Compound	Space group	Functional	CIE L*	Redness (a*)	CIELAB yellow-blue coordinate b*	Chroma C*
BaPd4In4	I4/m, #87	r²SCAN	73	11	-2	11
Ti3W3B4	Amm2, #38	r²SCAN	78	-1	3	4
Mg2Hg	Pnma, #62	r²SCAN	91	1	-2	2
SrCoGa4	Pmma, #51	r²SCAN	80	0.00	0.00	1
SrIrPdIn2	P4/nmm, #129	r²SCAN	81	1	4	5
La2CuIn	Fm-3m, #225	r²SCAN	80	-6	4	7
TaSe4	P4/mcc, #124	r²SCAN	67	2	-3	3
Pd4AuSb	C2/m, #12	r²SCAN	82	1	6	6
Y3Mg3Ir2Ga	P-62m, #189	r²SCAN	81	1	0.00	1
Nb2RuPd	P4/mmm	r²SCAN	84	0.00	2	2
Nd3Pt4	R-3, #148	r²SCAN	77	2	3	4
YCuP	P-6m2, #187	r²SCAN	76	-2	6	7
La3Rh2AgIn3	P-62m, #189	r²SCAN	78	1	2	2
RuRhAl2	P4/mmm, #123	r²SCAN	71	3	1	3
CaIrAuGa2	P4/nmm	r²SCAN	83	1	0.00	1
TbRu2Ge2	I4/mmm	r²SCAN	73	1	4	4
Mn2CoAl	P4mm, #99	r²SCAN	75	0.00	0.00	0.00
CaIn2Ga	I4/mmm, #139	r²SCAN	89	1	0.00	1
Ca2Zn2GeSi	P-6m2, #187	r²SCAN	81	-4	10	11
Ca4RhPd2	R-3m, #166	r²SCAN	84	-4	9	10
Ca2Rh4Ga3Ge	P-4m2, #115	r²SCAN	82	-1	3	3
TiVGa2	P4/mmm, #123	r²SCAN	75	1	1	1
SrMgZnIn2	I4mm	r²SCAN	81	0.00	-3	3
Ca5Pd2Au	I4/mcm, #140	r²SCAN	82	0.00	11	11
YRh3P2	C2/m, #12	r²SCAN	77	0.00	3	4
Zr2MoRh	Fm-3m, #225	r²SCAN	78	7	-2	7
Mg3Ir4Ge4	Immm, #71	r²SCAN	75	2	3	4
Ba2Pd3	Cmce, #64	r²SCAN	72	-1	-2	2
MgZrIr	Pnma, #62	r²SCAN	76	0.00	3	3
Ca2ScGaO	P4/mmm, #123	r²SCAN	76	1	8	8
Sc6CoP2	P-62m, #189	r²SCAN	73	-1	7	7
Sc5Ni4Au	P4/mmm, #123	r²SCAN	64	5	-2	6